| formula | space group | case | theory | conduction band minimum below the vacuum level [eV] |
|---|---|---|---|---|
| Zn3GaAlSe6 | R3 | (11-20) surface, ending in GaAlSe3 over Zn2Se3, from the bulk band edges | r2SCAN | 4.31 |